| compound | space group | functional | density of states within about 0.4 eV of the Fermi energy [states/eV per atom] |
|---|---|---|---|
| InB₄P₅ | No. 8 | HISS | 0.010 |